Within r²SCAN, BaSrPtO3 in C2/m (remark: doubtful) is found to have an electron effective mass m* of 0.41 m₀.
ordered HgSe0.25S0.5Te0.25 in Pm was studied in GGA-PBEsol, where its largest normal-mode wavenumber at the simulation cell's Brillouin-zone center equals 248.5 cm⁻¹ and its Hg4S3Te–Hg4Se3Te mixing energy (Amm2 endmembers as reference) equals 4.225 meV/atom.
Within GGA-PBEsol, ordered CdS0.25Se0.5Te0.25 in I-42m is found to have a formation energy from the elements of -0.53 eV/atom.
MnPd2Sn in Fm-3m was studied in optPBE-vdW, where its density of states within about 0.2 eV of the Fermi energy equals 0.491 states/eV per atom, its average Fermi velocity equals 6.205 10⁵ m/s, its spin polarisation in the vicinity of the Fermi level equals -20.08 % and its maximum local spin moment equals 3.895 μ_B. In experiments on it, the ordered moment is 4.2 μB (for Mn).
Cs2PbZn2O4 in C2/m was studied in GGA-PBEsol, where its formation energy from the elements equals -1.25 eV/atom.
Cu2NiO2 in P-3m1 was studied in HSE06, where its formation energy from the elements equals -0.60 eV/atom.
Within SevenNet-l3i5+D3(BJ) (machine-learned potential), LiSb3O4Br2 in Amm2 is found to have a formation energy from the elements of -1.44 eV/atom.
Si2CSn in Fmm2 (-3% (010) biaxial strain) was studied in BEEF-vdW, where its energy relative to the unstrained structure equals 23.07 meV/atom and its mean in-plane stress (negative in compression) equals -6.622 GPa.
ordered Ge0.1Sn0.9 in R3m (-1.5% (0001) biaxial strain) was studied in HSE06, where its density of states within about 0.2 eV of the Fermi energy equals 0.028 states/eV per atom, its energy relative to the unstrained structure equals 5.056 meV/atom and its mean in-plane stress (negative in compression) equals -1.636 GPa.
Ca2ZnTe3 (calcium zinc telluride) in P-3m1 was studied in LDA, where its harmonic mean of the directional hole effective masses equals 0.278 m₀, its shear modulus (VRH average) equals 24.21 GPa, its Young's modulus E in the Hill approximation equals 62.91 GPa, its stiffness matrix element C11 equals 79.73 GPa and its stiffness matrix element C12 equals 39.58 GPa.
Ni3Sb (nickel antimonide) in I4/mmm was studied in r²SCAN, where its a equals 3.728 Å, its lattice constant c equals 7.230 Å, its mass per unit volume equals 9.846 g/cc, its mean distance to the closest neighbouring atom equals 2.596 Å and its mean separation ⟨d⟩ between antimony and its 12 closest neighbors equals 2.609 Å.
NaBaBi in P4/nmm was studied in r²SCAN, where its electron effective mass m* equals 0.31 m₀.
Within vdW-DF3-opt1, MoP2 in Cmc21 (+1% biaxial strain in the (100) plane) is found to have a density of states within about 0.2 eV of the Fermi energy of 0.167 states/eV per atom, an energy relative to the unstrained structure of 3.560 meV/atom and a mean in-plane stress (negative in compression) of 3.849 GPa.
the Y-Pt-Ga compound Y3Pt2Ga in P4/mmm was studied in PET-OMat-S (machine-learned potential), where its formation energy from the elements equals -1.01 eV/atom.
Within PET-MAD-S 1.6 (machine-learned potential), Cu2CdGeS2Te2 in Fmm2 is found to have a volume of 24.0 Å^3/atom.
Within r²SCAN, ordered Rb0.5K0.5NaSe0.5S0.5 in Imm2 is found to have a computed band gap of 2.78 eV.